Calculated properties

DFT-r2SCAN predicts that amorphous Ta50Si20N30 with one added Y atom (seeded in the largest open-volume sites and relaxed, site-averaged) (remark: this method missed its lab check; a learned potential made the glass; other atoms move most in some hops; some hops don't start from their lowest state; an estimate, as the glass settled further at some sites; single hops understate the barrier to diffusion) has an E_sol at the saddle point of the easiest hop, referenced to bulk Y of 1.70 eV. DFT-r2SCAN predicts that an extra Mg atom in amorphous Ni60Nb40 (relaxed from the largest voids, mean over sites) (remark: not checked against measurements; a learned potential made the glass; other atoms move most in some hops) has an E_sol at the saddle point of the easiest hop, referenced to bulk Mg of 2.72 eV. DFT-r2SCAN gives an extra Al atom in amorphous NbN (relaxed from the largest voids, mean over sites) (remark: this method missed its lab check; a learned potential made the glass; an estimate, as the glass settled further at some sites; the glass settled further at some sites; single hops understate the barrier to diffusion) an E_sol at the saddle point of the easiest hop, referenced to bulk Al of 1.59 eV. PBEsol on r2SCAN geometries predicts that amorphous Ta36Si14N50 with one added Y atom (seeded in the largest open-volume sites and relaxed, site-averaged) (remark: the same calculation in r2SCAN missed its lab check; a learned potential made the glass; the glass settled further at some sites; other atoms move most in some hops; an estimate, as the glass settled further at some sites; single hops understate the barrier to diffusion) has an E_sol at the saddle point of the easiest hop, referenced to bulk Y of 0.23 eV.